Calculated properties

hexagonal Sr<sub>2</sub>NiCuSb<sub>2</sub> [P-6m2], neutral Sb-site vacancy (VSb) (next to 3 Cu), cell size N<sub>atoms</sub> = 24
functional: BEEF-vdW
remark: doubtful
mean density of states in a window of roughly ±0.4 eV centred on E<sub>F</sub>: 0.488 states/eV per atom

InNiRh2B [No. 10], substitutional Se on the B site (Se_{B}), 1 out of 6
functional: r2SCAN+SOC
mean density of states in a window of roughly ±0.4 eV centred on E<sub>F</sub>: 0.470 states/eV per atom

Pb8Se3S3 [C2/m]
functional: optB86b-vdW
mean density of states in a window of roughly ±0.4 eV centred on E<sub>F</sub>: 0.355 states/eV per atom

orthorhombic Ti<sub>4</sub>GaN<sub>2</sub> [Cmcm]
functional: PBEsol
mean density of states in a window of roughly ±0.4 eV centred on E<sub>F</sub>: 0.457 states/eV per atom

tetragonal La<sub>2</sub>RhCo<sub>3</sub>As<sub>4</sub> [P-4m2]
functional: OFR2
mean density of states in a window of roughly ±0.4 eV centred on E<sub>F</sub>: 0.581 states/eV per atom
spin polarisation of the electronic states near the Fermi level: 7.05 %
maximum spin magnetic moment on a single atom: 0.864 μ_B

tetragonal Ru<sub>2</sub>PtNiAl<sub>4</sub> [P4/mmm]
functional: HSE06
mean density of states in a window of roughly ±0.4 eV centred on E<sub>F</sub>: 0.198 states/eV per atom

cubic SrIn<sub>5</sub> [F-43m], Cd replacing In (CdIn) (6-fold site), site fraction 1/20
functional: r2SCAN+D3(BJ)-ATM
remark: doubtful
mean density of states in a window of roughly ±0.4 eV centred on E<sub>F</sub>: 0.457 states/eV per atom

monoclinic V<sub>6</sub>SiC<sub>3</sub> [P2<sub>1</sub>/m]
functional: OFR2
mean density of states in a window of roughly ±0.4 eV centred on E<sub>F</sub>: 0.606 states/eV per atom

trigonal Zr<sub>2</sub>N [P-3m1], neutral interstitial H atom (H<sub>i</sub>), cell size N<sub>atoms</sub> = 27
functional: PBEsol
mean density of states in a window of roughly ±0.4 eV centred on E<sub>F</sub>: 0.730 states/eV per atom

TiRh3 [Pm-3m], Bi substituting for Ti, 25% Bi
functional: optPBE-vdW
mean density of states in a window of roughly ±0.4 eV centred on E<sub>F</sub>: 0.852 states/eV per atom

tetragonal Nb<sub>5</sub>Ru<sub>3</sub> [P4/mmm], neutral Ru-site vacancy (VRu) (site 1 of 2), cell size N<sub>atoms</sub> = 32
functional: r2SCAN
mean density of states in a window of roughly ±0.4 eV centred on E<sub>F</sub>: 1.054 states/eV per atom

Ti5Ta [P-62m], Hf substituting for Ta, 1 in 6
functional: mBEEF
mean density of states in a window of roughly ±0.4 eV centred on E<sub>F</sub>: 1.325 states/eV per atom

Hf4PdCu [Cmmm], Fe substituting for Cu, 1 in 6
functional: r2SCAN+rVV10
mean density of states in a window of roughly ±0.4 eV centred on E<sub>F</sub>: 0.647 states/eV per atom

tetragonal Hf<sub>2</sub>Ge [I4/mcm], Ga replacing Ge (GaGe), site fraction 1/8
functional: SG4
mean density of states in a window of roughly ±0.4 eV centred on E<sub>F</sub>: 0.508 states/eV per atom

monoclinic Nb<sub>9</sub>Pd<sub>25</sub>Ge<sub>2</sub> [Cm], close dopant pair
functional: HISS
mean density of states in a window of roughly ±0.4 eV centred on E<sub>F</sub>: 0.421 states/eV per atom

Sc4P3Se [Pm-3m]
functional: MS1
mean density of states in a window of roughly ±0.4 eV centred on E<sub>F</sub>: 0.222 states/eV per atom

trigonal Y<sub>3</sub>NiAl<sub>3</sub>Ge<sub>2</sub> [P31m], Si replacing Ge (SiGe), site fraction 1/6
functional: v2-sregTM
mean density of states in a window of roughly ±0.4 eV centred on E<sub>F</sub>: 0.444 states/eV per atom

Ti4N2PSb [P-6m2], C substituting for P, 1 in 4
functional: LDA
mean density of states in a window of roughly ±0.4 eV centred on E<sub>F</sub>: 0.592 states/eV per atom

trigonal SrPtIn [P31m]
functional: r2SCAN
mean density of states in a window of roughly ±0.4 eV centred on E<sub>F</sub>: 0.474 states/eV per atom

TaVFe4 [F-43m], neutral Ta vacancy, 24-atom cell
functional: LDA
remark: doubtful
mean density of states in a window of roughly ±0.4 eV centred on E<sub>F</sub>: 1.401 states/eV per atom
spin polarisation of the electronic states near the Fermi level: -3.80 %

MgZrZnSn [P-1]
functional: LDA
mean density of states in a window of roughly ±0.4 eV centred on E<sub>F</sub>: 0.375 states/eV per atom

pyrite-type IrO<sub>2</sub>
functional: vdW-DF-cx
mean density of states in a window of roughly ±0.4 eV centred on E<sub>F</sub>: 0.612 states/eV per atom

trigonal Sr<sub>5</sub>CaZn<sub>4</sub>Ga<sub>2</sub> [P3m1]
functional: PBEsol
mean density of states in a window of roughly ±0.4 eV centred on E<sub>F</sub>: 0.629 states/eV per atom
energy relative to the composition-weighted average of Ca<sub>3</sub>Zn<sub>2</sub>Ga and Sr<sub>3</sub>Zn<sub>2</sub>Ga in their P-3m1 forms: 5.825 meV/atom

tetragonal Ca<sub>5</sub>Ge<sub>3</sub> [I4/mcm]
functional: HSE06
remark: doubtful: the average over energy may be far from the value at the Fermi level itself, and can even change the other way
mean density of states in a window of roughly ±0.4 eV centred on E<sub>F</sub>: 0.382 states/eV per atom